{"formula": "NaGaGeSe4", "sg": "No. 82", "xc": "HSE", "theoretical smallest direct gap [eV]": 3.123, "hole mass (harmonic mean over directions) [m_e]": 0.860}
{"formula": "Cu2ZnSnSe4", "sg": "I-42m", "experiment": "Cu2ZnSnSe4 (kesterite, I-4): band gap 1.05 eV (direct, at zone centre, diffuse reflectance and transmission)", "xc": "HSE", "theoretical smallest direct gap [eV]": 0.631}
{"formula": "C4H5NO4Se", "sg": "No. 2", "xc": "r2SCAN+D3(BJ)", "remark": "doubtful: it relaxed to a cell whose proportions differ from the given one's by over 8%", "theoretical smallest direct gap [eV]": 3.605}
{"formula": "Mg2AuInS4", "sg": "No. 121", "case": "+1% (001) biaxial strain", "xc": "PBE0-1/3", "theoretical smallest direct gap [eV]": 3.441}
{"formula": "Sc4TeSe5", "sg": "No. 5", "xc": "LDA", "theoretical smallest direct gap [eV]": 0.703}
{"formula": "Tl2Al2Se3S", "sg": "Pm", "xc": "mBEEF", "theoretical smallest direct gap [eV]": 2.931}
{"formula": "Ge3SbO4F3", "sg": "P1", "xc": "GW (G0W0@HSE06)", "theoretical smallest direct gap [eV]": 5.170}
{"formula": "Ga2AlN2P", "sg": "Imm2", "case": "-0.5% biaxial strain in the (010) plane", "xc": "HSE", "theoretical smallest direct gap [eV]": 1.225, "median energy of the optical transitions [eV]": 7.048}
{"formula": "BaLi4P2", "sg": "No. 166", "xc": "HSE", "theoretical smallest direct gap [eV]": 2.027, "hole mass (harmonic mean over directions) [m_e]": 0.486}
{"formula": "CaB4O7", "sg": "Cmcm", "case": "+1.2% biaxial strain in the (001) plane", "xc": "mBJ", "theoretical smallest direct gap [eV]": 8.299}
{"formula": "C2HCl5", "sg": "No. 62", "case": "at a pressure of 1.5 GPa", "xc": "r2SCAN+D4", "theoretical smallest direct gap [eV]": 4.745}
{"formula": "RbCdSbCl6", "sg": "No. 149", "case": "-1.2% (0001) biaxial strain", "xc": "ωB97X", "theoretical smallest direct gap [eV]": 8.852}